Simulation summary

We ran r²SCAN+rVV10 on C–H glass (69 at.% C and 31 at.% H, 1.877 g/cc) (remark: a learned potential made the glass) and found that its Young's modulus of elasticity is 132 GPa, its mean coordination number is 3.20, its average bond distance is 1.433 Å, its ΔEf is 0.229 eV per atom and its hydrostatic stress (compression positive) is 4.7 GPa.
We ran r²SCAN+rVV10 on B–C–H glass (40 at.% B, 55 at.% C and 5 at.% H, 2.449 g/cc) (remark: a learned potential made the glass) and found that its Young's modulus of elasticity is 313 GPa, its mean coordination number is 3.87, its average bond distance is 1.593 Å, its ΔEf is 0.384 eV per atom and its hydrostatic stress (compression positive) is 5.2 GPa.
We ran r²SCAN+rVV10 on amorphous Si48B29H23 at 2.258 g/cm³ (remark: a learned potential made the glass) and found that its Young's modulus of elasticity is 119 GPa, its mean coordination number is 4.72, its average bond distance is 2.086 Å, its ΔEf is 0.192 eV per atom and its hydrostatic stress (compression positive) is 4.3 GPa.
When Bi0.5Ta0.5O2 glass is calculated with r²SCAN+rVV10 (remark: a learned potential made the glass), the Young's modulus of elasticity is 66.5 GPa, the mean coordination of the cations is 5.68, the average bond distance is 2.151 Å and the ΔEf is -2.34 eV per atom.
When Si0.84C0.16 glass (2.512 g/cc) is calculated with r²SCAN+rVV10 (remark: a learned potential made the glass), the Young's modulus of elasticity is 144 GPa, the average bond distance is 2.219 Å, the ΔEf is 0.247 eV per atom and the hydrostatic stress (compression positive) is -0.47 GPa.
We ran r²SCAN+rVV10 on amorphous Si53B40O7 at 2.314 g/cm³ (remark: a learned potential made the glass) and found that its Young's modulus of elasticity is 139 GPa, its mean coordination number is 4.42, its average bond distance is 2.049 Å, its ΔEf is 0.0260 eV per atom and its hydrostatic stress (compression positive) is -2.0 GPa.
We ran r²SCAN+rVV10 on C–H glass (92 at.% C and 8 at.% H, 2.724 g/cc) (remark: a learned potential made the glass) and found that its Young's modulus of elasticity is 493 GPa, its mean coordination number is 3.46, its average bond distance is 1.503 Å, its ΔEf is 0.546 eV per atom and its hydrostatic stress (compression positive) is 5.7 GPa.
We ran r²SCAN+rVV10 on C-H glass (50 at.% H, balance C, 2.296 g/cc) (remark: a learned potential made the glass) and found that its Young's modulus of elasticity is 300 GPa, its mean coordination number is 3.82, its average bond distance is 1.491 Å, its ΔEf is 0.204 eV per atom and its hydrostatic stress (compression positive) is 35 GPa.
When B–C–N–H glass (24 at.% B, 47 at.% C, 11 at.% N and 18 at.% H, 2.426 g/cc) is calculated with r²SCAN+rVV10 (remark: a learned potential made the glass), the Young's modulus of elasticity is 281 GPa, the mean coordination number is 3.45, the average bond distance is 1.512 Å, the ΔEf is 0.0933 eV per atom and the hydrostatic stress (compression positive) is 11 GPa.
We ran r²SCAN+rVV10 on amorphous B42Si30N19O9 at 2.638 g/cm³ (remark: a learned potential made the glass) and found that its Young's modulus of elasticity is 198 GPa, its mean coordination number is 3.94, its average bond distance is 1.826 Å, its ΔEf is -0.473 eV per atom and its hydrostatic stress (compression positive) is 1.6 GPa.
When Si0.5B0.26Sr0.14Zr0.1O1.73 glass is calculated with r²SCAN+rVV10 (remark: a learned potential made the glass), the Young's modulus of elasticity is 54.9 GPa, the average bond distance is 1.862 Å and the ΔEf is -2.98 eV per atom.
We ran r²SCAN+rVV10 on Si–N–H glass (54 at.% Si, 12 at.% N and 34 at.% H, 2.168 g/cc) (remark: a learned potential made the glass) and found that its Young's modulus of elasticity is 89.3 GPa, its average bond distance is 2.146 Å, its ΔEf is -0.0629 eV per atom and its hydrostatic stress (compression positive) is 3.4 GPa.
When Si–B–H glass (40 at.% Si, 15 at.% B and 45 at.% H, 2.130 g/cc) is calculated with r²SCAN+rVV10 (remark: a learned potential made the glass), the Young's modulus of elasticity is 99.6 GPa, the mean coordination number is 4.44, the average bond distance is 2.161 Å, the ΔEf is 0.223 eV per atom and the hydrostatic stress (compression positive) is 8.3 GPa.
We ran r²SCAN+rVV10 on C0.72Si0.28 glass (2.741 g/cc) (remark: a learned potential made the glass) and found that its Young's modulus of elasticity is 267 GPa, its average bond distance is 1.733 Å, its ΔEf is 0.524 eV per atom and its hydrostatic stress (compression positive) is 4.0 GPa.
When Si0.58N0.42 glass (2.717 g/cc) is calculated with r²SCAN+rVV10 (remark: a learned potential made the glass), the Young's modulus of elasticity is 193 GPa, the mean coordination number is 3.58, the average bond distance is 1.935 Å, the ΔEf is -0.661 eV per atom and the hydrostatic stress (compression positive) is -2.5 GPa.
When Si–N–H glass (44 at.% Si, 17 at.% N and 39 at.% H, 1.821 g/cc) is calculated with r²SCAN+rVV10 (remark: a learned potential made the glass), the Young's modulus of elasticity is 52.7 GPa, the average bond distance is 2.063 Å, the ΔEf is -0.205 eV per atom and the hydrostatic stress (compression positive) is -0.62 GPa.
When C–H glass (56 at.% C and 44 at.% H, 2.236 g/cc) is calculated with r²SCAN+rVV10 (remark: a learned potential made the glass), the Young's modulus of elasticity is 273 GPa, the mean coordination number is 3.67, the average bond distance is 1.499 Å, the ΔEf is 0.212 eV per atom and the hydrostatic stress (compression positive) is 19 GPa.
When amorphous Si92H8 at 2.230 g/cm³ is calculated with r²SCAN+rVV10 (remark: a learned potential made the glass), the Young's modulus of elasticity is 105 GPa, the average bond distance is 2.353 Å, the ΔEf is 0.261 eV per atom and the hydrostatic stress (compression positive) is 0.35 GPa.
We ran r²SCAN+rVV10 on amorphous Si46N33H21 at 2.543 g/cm³ (remark: a learned potential made the glass) and found that its Young's modulus of elasticity is 151 GPa, its average bond distance is 1.893 Å, its ΔEf is -0.525 eV per atom and its hydrostatic stress (compression positive) is 1.9 GPa.
When amorphous C47Si21H18N14 at 2.562 g/cm³ is calculated with r²SCAN+rVV10 (remark: a learned potential made the glass), the Young's modulus of elasticity is 225 GPa, the mean coordination number is 3.49, the average bond distance is 1.678 Å, the ΔEf is -0.0267 eV per atom and the hydrostatic stress (compression positive) is 3.7 GPa.
We ran r²SCAN+rVV10 on amorphous C63Si20H17 at 2.413 g/cm³ (remark: a learned potential made the glass) and found that its Young's modulus of elasticity is 210 GPa, its mean coordination number is 3.55, its average bond distance is 1.714 Å, its ΔEf is 0.369 eV per atom and its hydrostatic stress (compression positive) is 3.7 GPa.
We ran r²SCAN+rVV10 on C–H glass (54 at.% C and 46 at.% H, 1.830 g/cc) (remark: a learned potential made the glass) and found that its Young's modulus of elasticity is 116 GPa, its mean coordination number is 3.44, its average bond distance is 1.474 Å, its ΔEf is 0.0923 eV per atom and its hydrostatic stress (compression positive) is 9.9 GPa.
When Si–N–H glass (53 at.% Si, 11 at.% N and 36 at.% H, 2.211 g/cc) is calculated with r²SCAN+rVV10 (remark: a learned potential made the glass), the Young's modulus of elasticity is 92.5 GPa, the mean coordination number is 3.85, the average bond distance is 2.153 Å, the ΔEf is -0.0349 eV per atom and the hydrostatic stress (compression positive) is 5.1 GPa.
When Si–C–N–H glass (17 at.% Si, 64 at.% C, 5 at.% N and 14 at.% H, 2.744 g/cc) is calculated with r²SCAN+rVV10 (remark: a learned potential made the glass), the Young's modulus of elasticity is 308 GPa, the mean coordination number is 3.57, the average bond distance is 1.651 Å, the ΔEf is 0.283 eV per atom and the hydrostatic stress (compression positive) is 10 GPa.